At the DFT-PBEsol level, Ta5Mn4Rh in P4/mmm, no. 123 shows a theoretical band gap of 0.0 eV.
At the DFT-HSE06 level, LiCuGa2Se2S2 in C2, no. 5 shows a theoretical band gap of 2.6 eV.
According to DFT-HSE06, Mg4CdZnS6 in P2/m, no. 10 (under an applied pressure of 8 GPa) has a theoretical band gap of 2.6 eV.
According to HSE06@PBE, Mg3Cd2Zn3O8 in Cm, no. 8 (under an applied pressure of 6 GPa) has a theoretical band gap of 2.1 eV.
According to optB88-vdW, SrTlO6I in P312 has a theoretical band gap of 0.9 eV.
According to DFT-HSE06, Rb2H4AsPO8 in C2, no. 5 has a theoretical band gap of 6.3 eV.
At the DFT-HSE06 level, Ni3AuSn3 in Cm, no. 8 shows a theoretical band gap of 0.0 eV.
At the rVV10 level, CH3F2NOS in P-1, no. 2 (under an applied pressure of 1 GPa) shows a theoretical band gap of 4.4 eV.